Calculated properties

At the r2SCAN+SOC level, C₁₄H₁₂ClNO₃ (space group #2) shows a valence-band spin splitting Δ_v of 0.00 meV, a spin-splitting coefficient α_VB of 0.00 eV Å, a spin-splitting energy ΔE (CB) of 0.00 meV and a conduction-band spin-splitting constant α of 0.00 eV Å.

At the r2SCAN+SOC level, Se₃Sr (space group #113) shows a valence-band spin splitting Δ_v of 20 meV, a spin-splitting energy ΔE (CB) of 0.00 meV and a conduction-band spin-splitting constant α of 0.17 eV Å.